{"compound": "HfSSe", "space_group": "P63mc", "method": "HSE06+D3(BJ)", "V/N [Å³ per atom]": 23}
{"compound": "BiMgCaBr", "space_group": "R-3m", "system": "lattice parameters set to CaMgBiI values", "method": "evGW0@r2SCAN", "calculated E_g^dir [eV]": 2.294}
{"compound": "corundum vanadium sesquioxide", "system": "-3% equibiaxial strain in (10-10), other strain components zero", "method": "HSE06", "remark": "doubtful", "elastic strain energy [meV/atom]": 31.57, "direction-averaged in-plane stress σ_ip (positive for tension) [GPa]": -17.72}
{"compound": "AgCo4Nb", "space_group": "F-43m", "method": "HSE06", "remark": "doubtful", "formation enthalpy [eV per atom]": 0.0}
{"compound": "GaCuPt2", "space_group": "P4/mmm", "method": "HSE06", "mean density of states in a window of roughly ±0.2 eV centred on E_F [states/eV per atom]": 0.167, "mean magnitude of the group velocity on the Fermi surface [10⁵ m/s]": 6.292}
{"compound": "Zn3Rh2Ni", "space_group": "P4/mmm", "system": "lattice parameters set to NiAu2Zn3 values", "method": "BEEF-vdW", "mean density of states in a window of roughly ±0.2 eV centred on E_F [states/eV per atom]": 0.620}
{"compound": "Zr3MgN", "space_group": "Pmmm", "system": "biaxially strained by -3.6% in the (100) plane", "method": "r2SCAN", "calculated band-gap energy [eV]": 0.0}
{"compound": "GaIn5As3PSb2", "space_group": "P1", "system": "+2.4% equibiaxial strain in (010), other strain components zero", "method": "PET-MAD-S 1.6 (machine-learned potential)", "remark": "without LO-TO splitting", "maximum zone-center phonon frequency (no LO-TO splitting) [cm^-1]": 281}
{"compound": "Sc2SeS", "space_group": "R3m", "method": "PET-OMat-S (machine-learned potential)", "elastic tensor component C44 [GPa]": 64.78, "ν_H": 0.248, "longitudinal sound velocity v_l (polycrystalline) [km/s]": 6.065, "S-wave velocity of the polycrystalline material [km/s]": 3.513, "θ_D from elastic constants [K]": 433.6}
{"compound": "Ru3Ni3Zr4Hf2", "space_group": "I4/mmm", "method": "LDA", "mean density of states in a window of roughly ±0.4 eV centred on E_F [states/eV per atom]": 0.838}
{"compound": "PdRb2ClF2Br", "space_group": "Amm2", "method": "HSE06", "calculated band-gap energy [eV]": 3.1}
{"compound": "Al2InNP2", "space_group": "Imm2", "method": "PBEsol", "S-wave velocity of the polycrystalline material [km/s]": 3.629, "θ_D from elastic constants [K]": 458.6}
{"compound": "MoCoRh5Ga", "space_group": "Pmmm", "method": "SevenNet-l3i5 (machine-learned potential)", "formation enthalpy [eV per atom]": -0.3}
{"compound": "ScAlPAs", "space_group": "Cm", "method": "BLYP", "calculated E_g^dir [eV]": 1.713}
{"compound": "matlockite-type BaFCl", "space_group": "P4/nmm", "system": "+2.4% shear strain between [001] and [110]", "method": "r2SCAN+D4", "remark": "without LO-TO splitting", "maximum zone-center phonon frequency (no LO-TO splitting) [cm^-1]": 287}
{"compound": "VPtGe", "space_group": "P21/m", "system": "+1.5% biaxial strain in the (100) plane", "method": "r2SCAN", "mean density of states in a window of roughly ±0.2 eV centred on E_F [states/eV per atom]": 0.525, "elastic strain energy [meV/atom]": 5.197, "direction-averaged in-plane stress σ_ip (positive for tension) [GPa]": 3.737}